Relaxed structures from a DFT study of As substituting for Si at the metastable form of the coincidence interface of Si-terminated NiSi2(111) with N-terminated TiN(111)

They can include metastable forms and reference structures, such as a clean host or a free molecule. Learned potentials proposed many of the starting structures, and made any amorphous part.

A periodic cell (AsN48Ni36Si71Ti36), relaxed in r2SCAN with the first 45 atoms held:
192
Lattice="9.52 3.2978 0 -7.616 6.5957 0 -0.0978 -0.2688 24.8727" pbc="T T T"
Ti 0.23 1.734 19.207
Ti 2.212 3.739 19.192
Ti -0.53 4.455 19.18
Ti 3.134 1.023 19.334
Ti -2.58 2.3 19.33
Ti -3.425 4.989 19.309
Ti -6.394 5.539 19.324
Ti 4.136 5.991 19.331
Ti 1.374 6.605 19.339
Ti 7.956 2.834 19.395
Ti 5.018 3.283 19.395
Ti -1.523 7.114 19.366
N 4.733 1.567 20.428
N 1.815 2.122 20.371
N -0.968 2.896 20.363
N 6.617 3.94 20.432
N 1.079 4.915 20.362
N 0.097 7.712 20.428
N 0.018 0.171 20.532
N 3.673 4.339 20.528
N -1.768 5.422 20.497
N -3.869 3.402 20.581
N -4.79 5.954 20.581
N 2.978 7.175 20.591
Si -5.063 4.414 21.464
Si 0.92 1.249 21.676
Si -1.271 4.122 21.666
Si 2.285 4.577 21.665
Si 6.45 4.294 22.107
Si 0.495 7.688 22.103
Si -3.096 7.839 22.106
Ni -3.22 3.271 22.644
Ni -4.995 6.576 22.648
Ni 2.54 6.683 22.647
Ni 0.652 3.313 22.863
Ni 8.339 3.252 22.881
Ni 4.474 3.402 22.885
Ni -1.339 6.583 22.905
Si -1.232 2.18 23.397
Si 2.574 2.246 23.407
Si 0.606 5.511 23.41
Si 6.363 2.216 23.459
Si -3.17 5.428 23.485
Si 4.391 5.565 23.486
Si 2.633 8.836 23.491
Si -3.096 3.574 0.075
Si -4.932 6.86 0.078
Si 2.661 6.928 0.079
Si 0.756 3.595 0.2
Si 4.53 3.638 0.218
Si 8.425 3.591 0.214
Si -1.182 6.84 0.231
Ni 2.669 2.445 0.93
Ni -1.19 2.505 0.917
Ni 6.467 2.494 0.925
Ni 0.785 5.826 0.934
Ni -3.086 5.74 0.987
Ni 4.533 5.833 0.985
Ni 2.706 9.088 0.989
Si 0.741 1.403 1.685
Si -1.136 4.693 1.679
Si 2.65 4.673 1.686
Si 6.447 4.705 1.691
Si -3.051 7.963 1.699
Si 0.774 8.006 1.711
Si -4.964 4.689 1.785
Si -1.164 2.503 3.242
Si 2.663 2.476 3.254
Si 6.471 2.501 3.263
Si -3.077 5.777 3.29
Si 0.766 5.816 3.257
Si 4.55 5.813 3.29
Si 2.68 9.088 3.294
Ni 0.735 1.408 4.007
Ni -1.134 4.708 3.994
Ni 2.647 4.671 4.008
Ni 6.463 4.703 4.017
Ni -3.043 7.981 4.03
Ni -4.966 4.69 4.14
Ni 0.766 8.011 4.053
Si -3.029 3.599 4.818
Si 0.745 3.592 4.813
Si 4.566 3.596 4.788
Si 8.364 3.614 4.827
Si -4.974 6.917 4.822
Si -1.136 6.897 4.807
Si 2.644 6.863 4.845
Si -1.135 4.713 6.34
Si 0.733 1.411 6.371
Si 2.647 4.666 6.363
Si 6.474 4.715 6.362
Si -3.043 8.01 6.369
Si 0.766 8.01 6.403
Si -4.968 4.699 6.455
Ni -2.999 3.62 7.115
Ni 0.727 3.589 7.113
Ni 4.58 3.605 7.071
Ni 8.35 3.632 7.138
Ni 2.64 6.828 7.14
Ni -4.971 6.948 7.119
Ni -1.129 6.904 7.107
Si 6.457 2.513 7.932
Si -3.053 5.846 7.861
Si 4.633 5.771 7.899
Si 2.645 9.102 7.893
Si 2.674 2.578 7.957
Si 0.674 5.733 7.989
Si -1.127 2.482 8.069
Si 0.666 3.564 9.544
Si 4.614 3.631 9.548
Si -2.97 3.728 9.471
Si -1.204 6.921 9.521
Si -5.019 7.092 9.532
Si 8.314 3.579 9.614
As 2.544 6.621 9.591
Ni -3.149 5.993 10.091
Ni 2.546 8.846 10.145
Ni 0.678 1.355 10.22
Ni 6.453 2.461 10.164
Ni 2.7 2.744 10.223
Ni 4.76 5.792 10.186
Ni 0.49 5.691 10.309
Ni -1.341 2.585 10.412
Si -4.88 4.743 10.566
Si 4.555 1.566 11.213
Si 6.504 4.418 11.339
Si -1.495 4.968 11.313
Si 0.43 7.841 11.296
Si 2.237 3.849 12.187
Si 0.249 1.701 12.276
Si -6.322 5.552 12.304
Si 4.241 6.102 12.294
N 4.7 1.634 12.989
N -1.839 5.381 13.008
N 0.117 7.735 13.038
N 0.136 0.086 13.118
N 1.793 2.304 13.106
N 6.631 3.943 13.07
N 3.694 4.531 13.052
N 1.083 4.869 13.132
N 2.996 7.213 13.079
N -0.868 2.652 13.232
N -4.89 6.039 13.222
N -3.917 3.257 13.267
Ti -0.277 6.041 14.126
Ti -3.178 6.569 14.114
Ti 6.334 2.17 14.154
Ti -2.241 3.79 14.194
Ti -1.359 1.064 14.349
Ti 3.538 2.713 14.323
Ti 0.601 3.359 14.42
Ti 5.402 4.88 14.378
Ti 2.505 5.558 14.431
Ti 1.539 8.268 14.377
Ti 1.641 0.62 14.477
Ti -5.032 4.436 14.492
N -1.569 7.139 15.436
N 5.083 3.257 15.55
N -0.652 4.435 15.517
N -3.44 4.956 15.539
N 3.244 1.091 15.553
N 0.302 1.659 15.605
N -2.558 2.19 15.565
N 7.904 2.745 15.557
N 2.25 3.856 15.576
N -6.357 5.528 15.627
N 4.117 6.045 15.631
N 1.248 6.637 15.557
Ti -1.906 5.508 16.724
Ti 0.009 0.006 16.839
Ti 4.77 1.636 16.784
Ti 1.932 2.211 16.811
Ti -0.962 2.745 16.791
Ti -3.819 3.287 16.829
Ti 6.642 3.832 16.831
Ti 3.821 4.414 16.831
Ti 0.959 4.992 16.782
Ti -4.719 6.056 16.821
Ti 0.025 7.714 16.798
Ti 2.862 7.188 16.857
N 1.582 0.552 18.037
N 3.532 2.701 18.049
N 0.635 3.316 17.963
N -2.22 3.889 18.012
N 2.564 5.505 18.036
N -0.286 6.1 18.031
N -1.327 1.117 18.053
N 6.352 2.199 18.111
N -5.065 4.415 18.079
N 5.391 4.931 18.087
N -3.131 6.601 18.062
N 1.573 8.276 18.088

A periodic cell (AsN48Ni36Si71Ti36), relaxed in r2SCAN with the first 45 atoms held:
192
Lattice="9.52 3.2978 0 -7.616 6.5957 0 -0.0978 -0.2688 24.8727" pbc="T T T"
Ti 0.23 1.734 19.207
Ti 2.212 3.739 19.192
Ti -0.53 4.455 19.18
Ti 3.134 1.023 19.334
Ti -2.58 2.3 19.33
Ti -3.425 4.989 19.309
Ti -6.394 5.539 19.324
Ti 4.136 5.991 19.331
Ti 1.374 6.605 19.339
Ti 7.956 2.834 19.395
Ti 5.018 3.283 19.395
Ti -1.523 7.114 19.366
N 4.733 1.567 20.428
N 1.815 2.122 20.371
N -0.968 2.896 20.363
N 6.617 3.94 20.432
N 1.079 4.915 20.362
N 0.097 7.712 20.428
N 0.018 0.171 20.532
N 3.673 4.339 20.528
N -1.768 5.422 20.497
N -3.869 3.402 20.581
N -4.79 5.954 20.581
N 2.978 7.175 20.591
Si -5.063 4.414 21.464
Si 0.92 1.249 21.676
Si -1.271 4.122 21.666
Si 2.285 4.577 21.665
Si 6.45 4.294 22.107
Si 0.495 7.688 22.103
Si -3.096 7.839 22.106
Ni -3.22 3.271 22.644
Ni -4.995 6.576 22.648
Ni 2.54 6.683 22.647
Ni 0.652 3.313 22.863
Ni 8.339 3.252 22.881
Ni 4.474 3.402 22.885
Ni -1.339 6.583 22.905
Si -1.232 2.18 23.397
Si 2.574 2.246 23.407
Si 0.606 5.511 23.41
Si 6.363 2.216 23.459
Si -3.17 5.428 23.485
Si 4.391 5.565 23.486
Si 2.633 8.836 23.491
Si -3.09 3.573 0.076
Si -4.927 6.858 0.078
Si 2.664 6.926 0.08
Si 0.762 3.592 0.201
Si 4.535 3.638 0.218
Si 8.43 3.591 0.215
Si -1.174 6.84 0.231
Ni 2.677 2.441 0.931
Ni -1.183 2.504 0.921
Ni 6.47 2.494 0.927
Ni 0.79 5.822 0.936
Ni -3.076 5.741 0.986
Ni 4.539 5.832 0.986
Ni 2.712 9.086 0.989
Si 0.748 1.402 1.687
Si -1.13 4.692 1.685
Si 2.657 4.669 1.683
Si 6.453 4.704 1.693
Si -3.044 7.961 1.704
Si 0.778 8.004 1.708
Si -4.954 4.689 1.781
Si -1.152 2.5 3.248
Si 2.676 2.47 3.255
Si 6.478 2.499 3.265
Si -3.062 5.774 3.29
Si 0.774 5.809 3.26
Si 4.561 5.811 3.29
Si 2.689 9.085 3.294
Ni 0.75 1.404 4.011
Ni -1.126 4.703 4.007
Ni 2.659 4.664 4.003
Ni 6.474 4.702 4.02
Ni -3.032 7.973 4.041
Ni 0.771 8.008 4.047
Ni -4.948 4.692 4.133
Si -3.021 3.595 4.827
Si 0.757 3.587 4.815
Si 4.579 3.591 4.787
Si 8.377 3.61 4.825
Si -4.963 6.909 4.833
Si -1.122 6.891 4.82
Si 2.657 6.862 4.823
Si 0.75 1.398 6.379
Si -4.953 4.694 6.448
Si -1.121 4.704 6.358
Si 2.662 4.662 6.354
Si 6.484 4.704 6.368
Si -3.024 7.994 6.381
Si 0.784 8.001 6.396
Ni -3 3.604 7.131
Ni 0.743 3.586 7.112
Ni 4.593 3.595 7.068
Ni 8.369 3.619 7.131
Ni 2.663 6.825 7.115
Ni -4.965 6.926 7.14
Ni -1.099 6.889 7.128
Si 6.482 2.505 7.934
Si -3.03 5.835 7.861
Si 4.6 5.765 7.906
Si 2.643 9.046 7.921
Si 2.686 2.58 7.95
Si 0.753 5.745 8.005
Si -1.104 2.469 8.057
Si 0.69 3.573 9.545
Si 4.665 3.623 9.531
Si -2.931 3.691 9.464
Si 2.602 6.679 9.509
Si -1.123 6.916 9.549
Si -4.936 7.16 9.526
Si 8.357 3.588 9.609
Ni -3.073 6.022 10.085
Ni 0.745 1.358 10.237
Ni 6.502 2.462 10.166
Ni 2.736 2.787 10.219
Ni 4.72 5.762 10.166
Ni 2.529 8.848 10.164
Ni 0.631 5.717 10.279
Ni -1.292 2.573 10.405
As -4.839 4.737 10.632
Si 4.591 1.6 11.206
Si 6.521 4.425 11.335
Si -1.397 4.958 11.29
Si 0.53 7.844 11.27
Si 2.239 3.845 12.192
Si 0.243 1.706 12.281
Si -6.346 5.569 12.315
Si 4.22 6.074 12.289
N 4.706 1.64 12.983
N -1.824 5.374 12.981
N 0.138 7.735 13.016
N 0.124 0.098 13.141
N 1.791 2.305 13.11
N 6.634 3.946 13.07
N 3.692 4.519 13.069
N 1.086 4.868 13.135
N 2.998 7.215 13.077
N -0.87 2.656 13.241
N -4.907 6.053 13.229
N -3.929 3.248 13.259
Ti 6.345 2.168 14.142
Ti -0.276 6.046 14.109
Ti -3.179 6.569 14.096
Ti -2.246 3.795 14.18
Ti 3.541 2.711 14.325
Ti -1.359 1.067 14.354
Ti 0.6 3.362 14.426
Ti 5.404 4.878 14.38
Ti 2.504 5.56 14.436
Ti 1.538 8.268 14.379
Ti 1.639 0.626 14.488
Ti -5.032 4.435 14.483
N -1.569 7.139 15.424
N 5.085 3.256 15.549
N -0.654 4.438 15.514
N -3.44 4.958 15.53
N 3.247 1.091 15.553
N 0.299 1.663 15.611
N -2.56 2.195 15.565
N 7.903 2.745 15.558
N 2.251 3.857 15.58
N -6.358 5.528 15.63
N 4.117 6.047 15.631
N 1.246 6.636 15.557
Ti -1.906 5.51 16.717
Ti 0.006 0.008 16.843
Ti 4.771 1.637 16.782
Ti 1.932 2.212 16.815
Ti -0.965 2.747 16.793
Ti -3.82 3.291 16.827
Ti 6.641 3.833 16.832
Ti 3.821 4.415 16.833
Ti 0.958 4.994 16.784
Ti -4.717 6.056 16.819
Ti 0.025 7.714 16.796
Ti 2.863 7.19 16.86
N 1.582 0.551 18.037
N 3.534 2.7 18.049
N 0.634 3.317 17.964
N -2.221 3.892 18.011
N 2.564 5.505 18.036
N -0.288 6.1 18.03
N -1.328 1.119 18.054
N 6.351 2.199 18.111
N -5.064 4.416 18.079
N 5.391 4.933 18.086
N -3.13 6.601 18.061
N 1.572 8.275 18.088

A periodic cell (AsN48Ni36Si71Ti36), relaxed in r2SCAN with the first 45 atoms held:
192
Lattice="9.52 3.2978 0 -7.616 6.5957 0 -0.0978 -0.2688 24.8727" pbc="T T T"
Ti 0.23 1.734 19.207
Ti 2.212 3.739 19.192
Ti -0.53 4.455 19.18
Ti 3.134 1.023 19.334
Ti -2.58 2.3 19.33
Ti -3.425 4.989 19.309
Ti -6.394 5.539 19.324
Ti 4.136 5.991 19.331
Ti 1.374 6.605 19.339
Ti 7.956 2.834 19.395
Ti 5.018 3.283 19.395
Ti -1.523 7.114 19.366
N 4.733 1.567 20.428
N 1.815 2.122 20.371
N -0.968 2.896 20.363
N 6.617 3.94 20.432
N 1.079 4.915 20.362
N 0.097 7.712 20.428
N 0.018 0.171 20.532
N 3.673 4.339 20.528
N -1.768 5.422 20.497
N -3.869 3.402 20.581
N -4.79 5.954 20.581
N 2.978 7.175 20.591
Si -5.063 4.414 21.464
Si 0.92 1.249 21.676
Si -1.271 4.122 21.666
Si 2.285 4.577 21.665
Si 6.45 4.294 22.107
Si 0.495 7.688 22.103
Si -3.096 7.839 22.106
Ni -3.22 3.271 22.644
Ni -4.995 6.576 22.648
Ni 2.54 6.683 22.647
Ni 0.652 3.313 22.863
Ni 8.339 3.252 22.881
Ni 4.474 3.402 22.885
Ni -1.339 6.583 22.905
Si -1.232 2.18 23.397
Si 2.574 2.246 23.407
Si 0.606 5.511 23.41
Si 6.363 2.216 23.459
Si -3.17 5.428 23.485
Si 4.391 5.565 23.486
Si 2.633 8.836 23.491
Si -3.098 3.579 0.076
Si -4.933 6.863 0.078
Si 2.658 6.932 0.079
Si 0.753 3.599 0.2
Si 4.526 3.643 0.217
Si 8.422 3.598 0.213
Si -1.181 6.847 0.23
Ni 2.666 2.448 0.927
Ni -1.192 2.511 0.917
Ni 6.461 2.501 0.922
Ni 0.782 5.829 0.934
Ni -3.082 5.748 0.983
Ni 4.53 5.837 0.983
Ni 2.702 9.094 0.987
Si 0.738 1.411 1.686
Si -1.138 4.698 1.685
Si 2.647 4.676 1.683
Si 6.445 4.711 1.689
Si -3.054 7.969 1.698
Si 0.768 8.013 1.704
Si -4.962 4.697 1.772
Si -1.167 2.514 3.244
Si 2.656 2.485 3.251
Si 6.461 2.512 3.258
Si -3.073 5.787 3.285
Si 0.759 5.823 3.257
Si 4.547 5.822 3.285
Si 2.675 9.099 3.29
Ni 0.732 1.421 4.01
Ni -1.137 4.714 4.009
Ni 2.64 4.677 4.005
Ni 6.46 4.715 4.014
Ni -3.053 7.989 4.03
Ni 0.753 8.024 4.039
Ni -4.96 4.706 4.117
Si -3.038 3.609 4.822
Si 0.742 3.6 4.823
Si 4.561 3.606 4.782
Si 8.36 3.626 4.824
Si -4.982 6.923 4.822
Si -1.143 6.907 4.806
Si 2.643 6.882 4.81
Si 0.726 1.424 6.378
Si -4.971 4.714 6.43
Si -1.145 4.725 6.362
Si 2.645 4.685 6.358
Si 6.466 4.723 6.359
Si -3.056 8.019 6.367
Si 0.755 8.021 6.383
Ni -3.028 3.625 7.125
Ni 0.728 3.614 7.12
Ni 4.581 3.623 7.063
Ni 8.352 3.63 7.135
Ni -4.988 6.942 7.121
Ni -1.146 6.921 7.107
Ni 2.648 6.861 7.095
Si 6.453 2.526 7.933
Si 2.71 2.564 7.933
Si -3.065 5.847 7.865
Si 0.729 5.835 7.947
Si 4.572 5.793 7.906
Si 2.632 9.068 7.919
Si -1.182 2.479 8.033
Si 4.613 3.643 9.531
Si -3.004 3.706 9.5
Si 2.564 6.703 9.511
Si -1.232 6.932 9.527
Si -5.035 7.087 9.524
As 0.656 3.592 9.588
Si 8.296 3.59 9.609
Ni -3.181 5.973 10.091
Ni 0.675 1.355 10.241
Ni 6.439 2.466 10.165
Ni 2.734 2.721 10.233
Ni 4.655 5.808 10.166
Ni 2.495 8.857 10.165
Ni 0.542 5.788 10.26
Ni -1.383 2.541 10.42
Si -4.961 4.726 10.523
Si 4.555 1.559 11.216
Si 6.482 4.418 11.339
Si -1.494 5.004 11.316
Si 0.472 7.863 11.265
Si 2.263 3.829 12.209
Si 0.251 1.689 12.293
Si -6.311 5.549 12.311
Si 4.218 6.101 12.288
N 4.703 1.632 12.991
N -1.836 5.387 13.01
N 0.129 7.735 13.015
N 0.141 0.079 13.13
N 1.799 2.292 13.125
N 6.629 3.941 13.069
N 3.704 4.524 13.067
N 1.094 4.859 13.128
N 2.996 7.214 13.092
N -0.866 2.649 13.235
N -4.887 6.04 13.232
N -3.924 3.255 13.256
Ti 6.343 2.165 14.146
Ti -0.268 6.042 14.115
Ti -3.175 6.568 14.119
Ti -2.244 3.788 14.187
Ti 3.545 2.706 14.334
Ti -1.361 1.063 14.352
Ti 0.602 3.358 14.425
Ti 5.402 4.879 14.375
Ti 2.507 5.554 14.436
Ti 1.541 8.265 14.372
Ti 1.645 0.618 14.486
Ti -5.029 4.433 14.493
N -1.564 7.138 15.433
N -0.652 4.434 15.515
N -3.437 4.953 15.539
N 3.248 1.088 15.56
N 0.302 1.657 15.609
N -2.558 2.19 15.564
N 7.906 2.742 15.556
N 5.088 3.256 15.551
N 2.252 3.854 15.581
N -6.356 5.524 15.631
N 4.119 6.044 15.633
N 1.249 6.635 15.557
Ti -1.903 5.507 16.722
Ti 0.008 0.004 16.841
Ti 4.773 1.635 16.788
Ti 1.933 2.209 16.816
Ti -0.962 2.745 16.792
Ti -3.816 3.286 16.829
Ti 6.644 3.831 16.831
Ti 3.822 4.414 16.834
Ti 0.959 4.992 16.784
Ti -4.716 6.055 16.824
Ti 0.026 7.712 16.797
Ti 2.863 7.187 16.859
N 1.582 0.55 18.038
N 0.635 3.316 17.964
N -2.219 3.89 18.012
N 2.565 5.503 18.037
N -0.285 6.1 18.031
N -1.326 1.117 18.053
N 6.353 2.198 18.112
N 3.534 2.7 18.05
N -5.063 4.413 18.079
N 5.392 4.931 18.087
N -3.129 6.601 18.063
N 1.573 8.274 18.088

A periodic cell (AsN48Ni36Si71Ti36), relaxed in r2SCAN with the first 45 atoms held:
192
Lattice="9.52 3.2978 0 -7.616 6.5957 0 -0.0978 -0.2688 24.8727" pbc="T T T"
Ti 0.23 1.734 19.207
Ti 2.212 3.739 19.192
Ti -0.53 4.455 19.18
Ti 3.134 1.023 19.334
Ti -2.58 2.3 19.33
Ti -3.425 4.989 19.309
Ti -6.394 5.539 19.324
Ti 4.136 5.991 19.331
Ti 1.374 6.605 19.339
Ti 7.956 2.834 19.395
Ti 5.018 3.283 19.395
Ti -1.523 7.114 19.366
N 4.733 1.567 20.428
N 1.815 2.122 20.371
N -0.968 2.896 20.363
N 6.617 3.94 20.432
N 1.079 4.915 20.362
N 0.097 7.712 20.428
N 0.018 0.171 20.532
N 3.673 4.339 20.528
N -1.768 5.422 20.497
N -3.869 3.402 20.581
N -4.79 5.954 20.581
N 2.978 7.175 20.591
Si -5.063 4.414 21.464
Si 0.92 1.249 21.676
Si -1.271 4.122 21.666
Si 2.285 4.577 21.665
Si 6.45 4.294 22.107
Si 0.495 7.688 22.103
Si -3.096 7.839 22.106
Ni -3.22 3.271 22.644
Ni -4.995 6.576 22.648
Ni 2.54 6.683 22.647
Ni 0.652 3.313 22.863
Ni 8.339 3.252 22.881
Ni 4.474 3.402 22.885
Ni -1.339 6.583 22.905
Si -1.232 2.18 23.397
Si 2.574 2.246 23.407
Si 0.606 5.511 23.41
Si 6.363 2.216 23.459
Si -3.17 5.428 23.485
Si 4.391 5.565 23.486
Si 2.633 8.836 23.491
Si -3.099 3.569 0.075
Si -4.935 6.854 0.077
Si 2.658 6.921 0.077
Si 0.752 3.584 0.2
Si 4.525 3.631 0.216
Si 8.419 3.584 0.212
Si -1.183 6.834 0.23
Ni 2.666 2.435 0.928
Ni -1.195 2.495 0.917
Ni 6.46 2.486 0.922
Ni 0.783 5.816 0.928
Ni -3.087 5.736 0.981
Ni 4.529 5.825 0.982
Ni 2.7 9.081 0.981
Si 0.737 1.394 1.682
Si -1.14 4.684 1.674
Si 2.647 4.662 1.68
Si 6.441 4.693 1.688
Si -3.056 7.955 1.7
Si 0.768 7.997 1.701
Si -4.968 4.683 1.771
Si -1.171 2.485 3.241
Si 0.759 5.798 3.249
Si 2.658 2.46 3.251
Si 6.46 2.486 3.259
Si -3.081 5.766 3.283
Si 4.544 5.8 3.284
Si 2.669 9.076 3.284
Ni 0.729 1.392 4.005
Ni -1.142 4.691 3.986
Ni 2.642 4.654 3.999
Ni 6.453 4.684 4.014
Ni -3.052 7.964 4.036
Ni 0.754 7.994 4.037
Ni -4.972 4.685 4.116
Si -3.042 3.584 4.798
Si 0.737 3.575 4.802
Si 4.556 3.578 4.79
Si 8.357 3.594 4.82
Si -4.984 6.899 4.827
Si -1.142 6.877 4.802
Si 2.64 6.851 4.818
Si 2.64 4.645 6.348
Si -1.146 4.687 6.329
Si 0.728 1.382 6.37
Si -4.985 4.686 6.427
Si 6.459 4.683 6.358
Si -3.053 7.982 6.375
Si 0.76 7.985 6.382
Ni -3.033 3.593 7.082
Ni 0.717 3.573 7.096
Ni 4.564 3.579 7.078
Ni 8.347 3.597 7.13
Ni 2.639 6.811 7.112
Ni -4.986 6.916 7.134
Ni -1.126 6.87 7.101
Si 6.453 2.488 7.926
Si -3.06 5.818 7.853
Si 4.575 5.755 7.903
Si 2.629 9.032 7.911
Si -1.148 2.459 8.026
Si 2.655 2.548 7.964
Si 0.731 5.736 7.981
Si -3.029 3.658 9.394
Si 0.67 3.559 9.491
Si 2.592 6.697 9.519
Si -1.175 6.904 9.478
Si 4.618 3.611 9.553
Si 8.319 3.555 9.611
Si -5.004 7.086 9.557
Ni -3.141 5.955 10.085
Ni 0.687 1.375 10.222
Ni 6.454 2.424 10.159
Ni 2.697 2.752 10.233
Ni 0.624 5.726 10.244
Ni 4.688 5.78 10.173
Ni 2.548 8.864 10.154
Ni -1.382 2.512 10.341
Si -4.93 4.702 10.524
Si 4.548 1.565 11.212
Si 6.49 4.385 11.326
As -1.42 4.888 11.255
Si 0.507 7.839 11.253
Si 2.234 3.862 12.197
Si 0.247 1.709 12.276
Si -6.301 5.558 12.305
Si 4.226 6.11 12.29
N 4.7 1.637 12.987
N 0.137 7.731 13.006
N 0.144 0.091 13.115
N 1.795 2.311 13.112
N 6.631 3.94 13.063
N 3.694 4.535 13.057
N 1.084 4.875 13.149
N -1.845 5.409 13.107
N 3.001 7.223 13.088
N -0.865 2.656 13.241
N -4.883 6.046 13.229
N -3.919 3.26 13.261
Ti 6.347 2.171 14.14
Ti -0.275 6.055 14.133
Ti -3.17 6.574 14.121
Ti -2.245 3.799 14.209
Ti -1.357 1.065 14.348
Ti 3.543 2.717 14.323
Ti 0.6 3.363 14.426
Ti 5.405 4.881 14.371
Ti 2.511 5.56 14.441
Ti 1.543 8.273 14.364
Ti 1.643 0.625 14.48
Ti -5.028 4.438 14.494
N -1.564 7.149 15.444
N 5.087 3.261 15.548
N -0.646 4.436 15.532
N 3.244 1.097 15.56
N 0.303 1.661 15.608
N -2.557 2.19 15.566
N 7.908 2.746 15.553
N 2.253 3.858 15.579
N -3.441 4.959 15.55
N -6.355 5.531 15.628
N 4.121 6.048 15.633
N 1.254 6.642 15.561
Ti -1.903 5.511 16.732
Ti 0.01 0.007 16.838
Ti 4.772 1.64 16.786
Ti 1.932 2.216 16.816
Ti -0.961 2.743 16.795
Ti -3.819 3.285 16.832
Ti 6.644 3.833 16.829
Ti 3.822 4.417 16.833
Ti 0.963 4.994 16.789
Ti -4.717 6.059 16.825
Ti 0.029 7.719 16.799
Ti 2.866 7.194 16.861
N 1.582 0.553 18.038
N 3.534 2.702 18.05
N 0.635 3.318 17.966
N -2.219 3.89 18.015
N 2.567 5.506 18.037
N -0.284 6.103 18.033
N -1.327 1.117 18.054
N 6.353 2.199 18.112
N -5.061 4.416 18.081
N 5.393 4.931 18.088
N -3.13 6.604 18.065
N 1.574 8.277 18.089
